Simulation summary

## Li$_2$AgP (P6$_3$/mmc), (0001) surface plane, 15.3 Å film
PET-OMAD-S (machine-learned potential) results
specific surface energy: 0.45 J/m²

## Ru$_2$PtNi (P4mm), (110) surface plane, 3.8 Å film
DFT-PBEsol results
remark: doubtful: it includes the strain energy of another functional's geometry
specific surface energy: 2.81 J/m²

## CaF2-type NiSi$_2$, (110) surface plane, 7.6 Å film
DFT-PBE results
remark: doubtful: it includes the strain energy of another functional's geometry
specific surface energy: 1.13 J/m²

## c-BP, (110) surface plane, 7.9 Å film
SCAN results
remark: doubtful: it includes the strain energy of another functional's geometry
specific surface energy: 2.20 J/m²

## MgZn$_3$S$_2$Se$_2$ (P3m1), (11$\bar{2}$0) surface plane, 10.0 Å film
r²SCAN+D3(BJ)-ATM results
remark: doubtful: it includes the strain energy of another functional's geometry
specific surface energy: 0.51 J/m²

## HfTiC$_2$ (P4/mmm), (110) surface plane, 6.7 Å film
MACE-MPA-0 (machine-learned potential) results
specific surface energy: 2.05 J/m²

## PtAu (R-3m), (11-20) surface, 4.2 Å film
EAM (force field) results
specific surface energy: 0.90 J/m²

## MgO (P42/mnm), (100) surface, 13.9 Å film
rigid-ion Morse (force field) results
specific surface energy: 0.93 J/m²
experiment: MgO (phase not stated): surface energy = 1.2 J/m² ((100) face, 77 K, effective fracture surface energy, in liquid N2, cleavage)

## AlBN2 (P3m1), (11-20) surface, 10.0 Å film
DFT-PBEsol results
specific surface energy: 0.98 J/m²

## TiMoN2 (P-6m2), (11-20) surface, 7.1 Å film
DFT-PBE results
remark: doubtful: it includes the strain energy of another functional's geometry
specific surface energy: 2.66 J/m²

## Ag$_2$S (Cmcm), (100) surface plane, 9.2 Å film
SevenNet-0 (machine-learned potential) results
specific surface energy: 0.14 J/m²

## (100) Mg3SSeTe surface (Imm2), film thickness 10.7 Å
PBE+D3(BJ) results
remark: doubtful: it includes the strain energy of another functional's geometry
specific surface energy: 0.62 J/m²

## α-GeTe (R3m), (11-20) surface, 4.2 Å film
DFT-PBEsol results
specific surface energy: 0.28 J/m²

## W$_5$Mo (Cmmm), (010) surface plane, 8.9 Å film
DFT-r2SCAN results
specific surface energy: 3.43 J/m²

## MoN (P63/mmc), (10-10) surface, 5.0 Å film
DFT-PBE results
specific surface energy: 1.81 J/m²

## tetragonal HfO$_2$, (100) surface plane, 5.4 Å film
DFT-PBEsol results
specific surface energy: 1.91 J/m²